[RPBE//rev-vdW-DF2] ZrSi2 (zirconium disilicide) in Cmcm, no. 63, (021) surface, outer planes as cut: Si/Si/Zr/Zr at depths of 0.0/0.4/1.0/1.3 Å, axes: 3.7 × 14.8 × 3.7 Å (remark: not checked against measurements): work function = 4.7 eV; vs lab value: ZrSi2 (Cmcm): work function 3.9 eV
[r2SCAN+rVV10] a-MoO3 with 4.1 OH/nm² (Mo native oxide model), reaction OH* + BuPO3H2 → O2P(OH)Bu* + H2O (BuPO3H2 = butylphosphonic acid), cell footprint 1.46 nm² (remark: one patch of a glass that a learned potential made; the path is probably at a poor site): length of the new Mo-O bond in the product = 1.89 Å
[HSE06] interstitial H near the interface of pseudomorphic Al0.25Ga0.75N on GaN(0001), 5.0 Å into the Al0.25Ga0.75N from interface 1, the Ga face, (0001), of GaN against Al0.25Ga0.75N, bonded to 1 Ga + 1 N at charge +1, bonded to 1 Al + 2 Ga at charge -1 (remark: one site in one model; this method missed its lab check): effective correlation energy U (charge 0) = -1.71 eV
[ωB97M-V/SMD//B3LYP-D4] aqueous cleavage of the In-O bond of In(OH)2(H2O)-OZn(OH)(H2O)2 (a cluster model of an oxide of In, Ga, Zn or Sn, such as IGZO or ITO) by HF2⁻, with 3 extra explicit water molecules and 1 M etchant, route where the new group first attaches to the metal (remark: this method missed its lab check; includes the metal's uptake of water; the metal may hold too few waters; forms with a further bridge, which can be much lower, were left out): electronic energy of the reactant complex relative to the separated reactants = -105.3 kJ/mol, electronic energy of the first transition state relative to the separated reactants (In-F forms) = -78.1 kJ/mol, electronic energy of the first intermediate relative to the separated reactants (with the bond whole and a new group other than water on the metal) = -123.6 kJ/mol, electronic energy of the second transition state relative to the separated reactants (In-F forms) = -95.8 kJ/mol, electronic energy of the second intermediate relative to the separated reactants (with the bond whole and a new group other than water on the metal) = -126.1 kJ/mol, electronic energy of the third transition state relative to the separated reactants (2 H transfers) = -80.8 kJ/mol
[r2SCAN+rVV10 on r2SCAN geometries] amorphous Si2N2O with 1.7 NH2, 3.4 OH and 3.4 NH per nm², recoil ejection of OH from the surface, outward momentum normal to the surface imparted to the entire OH moiety, attached via 1 O–Si bond with its O lying 1.02 Å beneath the topmost atom, 1.18 nm² simulation cell, 0 K (remark: not checked against measurements; a learned potential made the glass): frozen-atom removal energy (to take neutral OH far away with every atom frozen) = 6.08 eV
[r2SCAN+rVV10] isolated Ru_ad on Co(0001) with a 1/4 ML N adlayer (remark: this method missed its lab check on metal adatoms; the added element's arrangement is assumed): adsorption energy from the free atom (negative if bound) = -5.679 eV
[r²SCAN] amorphous Ga2O3, Ga atom (neighbours O at 1.82, 1.85, 1.88 and 1.88 Å; nearest metal Ga at 2.90 Å; 3.18 Å from the defect) at an O vacancy holding one H (charge 0; as H on metal; the missing O was bonded to 3 Ga; nearest metals Ga at 1.8 Å, Ga at 1.8 Å, Ga at 2.5 Å, Ga at 3.1 Å and Ga at 3.4 Å) (remark: a learned potential made the glass; this form is never the stable one in HSE06): net s spin on the atom (in its PAW sphere) = 0.005 electrons, net p spin on the atom (in its PAW sphere) = 0.005 electrons, net d spin on the atom (in its PAW sphere) = 0.001 electrons
[HSE06 on r2SCAN+rVV10 geometries] isolated slab with 2 metal-atom layers built from bulk P21/c Hf0.5Zr0.5O2 in the (-111) orientation, 44 Å² in-plane cell with alternate Hf and Zr layers, 4 O replaced by 4 × 2 F at each of the two surfaces (remark: not checked against measurements; it may have no barrier to the lower form; only metastable): surface energy (mean of both faces, relative to the crystal and free HF and H2O at 0 K) = -0.8 J/m2, energy relative to the bulk monoclinic (P21/c) phase and free HF and H2O at 0 K = -568.5 meV per cation, energy change from the bare film (per O replaced by 2 F, taking up HF and giving off H2O, negative if favorable) = -1.290 eV, magnitude of the difference between its faces' vacuum levels = 0.58 eV, change in ionisation energy from the bare film (from the bulk band edge, mean of both faces) = 3.11 eV